Computed values

When NbIrGe in Pnma is calculated with r2SCAN, the compression modulus is 242 GPa.
When Ba2CaSb2 in P21/c is calculated with r²SCAN+rVV10, the compression modulus is 29 GPa.
When monoclinic In$_{2}$SrP$_{2}$ in P2$_{1}$/m is calculated with r²SCAN+rVV10, the compression modulus is 49 GPa.
We ran r2SCAN on cubic Pt$_{3}$O$_{4}$ in Pm$\bar{3}$n and found that its compression modulus is 240 GPa.
When C13H11NSSe in P-1 is calculated with r²SCAN+rVV10, the compression modulus is 12 GPa.
We ran r2SCAN on cubic AlCuCoV in F$\bar{4}$3m and found that its compression modulus is 166 GPa.
When monoclinic AuY$_{4}$AsTe$_{2}$ in P2/m is calculated with r²SCAN+rVV10, the compression modulus is 69 GPa.
We ran r2SCAN on orthorhombic V$_{2}$TaB$_{4}$ in Immm and found that its compression modulus is 299 GPa.
We ran r²SCAN+U on clinopyroxene CoCaSi$_{2}$O$_{6}$ and found that its compression modulus is 119 GPa.
When Ta5VIr2 in P-4m2 is calculated with r2SCAN, the compression modulus is 257 GPa.
We ran r²SCAN+rVV10 on BaYAgS3 in P21/m and found that its compression modulus is 54 GPa.
When Y4IrTe2Se in P2/m is calculated with r²SCAN+rVV10, the compression modulus is 68 GPa.
We ran r2SCAN on monoclinic Co$_{4}$Ti$_{3}$As$_{4}$ in Pm and found that its compression modulus is 148 GPa.
When Nb2Cr3Fe in R-3m is calculated with r2SCAN, the compression modulus is 216 GPa.
We ran r2SCAN on Li4ScOsO6 in C2 and found that its compression modulus is 101 GPa.
When monoclinic GeAsP in C2 is calculated with r²SCAN+rVV10, the compression modulus is 26 GPa.
We ran r2SCAN on tetragonal InZn$_{4}$Cu$_{5}$ in P4/mmm and found that its compression modulus is 125 GPa.
We ran r2SCAN on Ti2Fe2CoIrGa2 in P-4m2 and found that its compression modulus is 197 GPa.
When rhombohedral Y$_{3}$La$_{5}$As$_{8}$ in R$\bar{3}$m is calculated with r²SCAN+rVV10, the compression modulus is 76 GPa.
We ran r2SCAN on LuMn2Ge2 in I4/mmm and found that its compression modulus is 82 GPa.
When orthorhombic PdRhGe$_{2}$ in Pmc2$_{1}$ is calculated with r2SCAN, the compression modulus is 154 GPa.
We ran r2SCAN on tetragonal Pd$_{3}$Zr$_{2}$Mg in P4/mmm and found that its compression modulus is 117 GPa.
We ran r2SCAN on ScAg5Zn6 in Immm and found that its compression modulus is 97 GPa.
We ran r2SCAN on cubic Ga$_{3}$RuLa in Pm$\bar{3}$m and found that its compression modulus is 107 GPa.
We ran r2SCAN on rhombohedral Al$_{3}$Ni$_{4}$Mn in R$\bar{3}$m and found that its compression modulus is 170 GPa.
We ran r2SCAN on Pd5Cu in C2/m and found that its compression modulus is 180 GPa.
We ran r2SCAN on hexagonal V$_{3}$Bi$_{2}$S$_{6}$ in P6$_{3}$/mcm and found that its compression modulus is 56 GPa.
We ran r2SCAN on hexagonal FeMn$_{3}$Mo$_{2}$ in P6$_{3}$/mmc and found that its compression modulus is 160 GPa.
When orthorhombic Ru$_{6}$WSc$_{5}$ in Cmmm is calculated with r2SCAN, the compression modulus is 175 GPa.
When tetragonal NiSr$_{3}$Ba in I4mm is calculated with r²SCAN+rVV10, the compression modulus is 15 GPa.
We ran r2SCAN on orthorhombic ordered YGe$_{0.5}$Si$_{0.5}$ in Amm2 and found that its compression modulus is 89 GPa.
When trigonal SnMnMgF$_{6}$ in P312 is calculated with r²SCAN+U, the compression modulus is 71 GPa.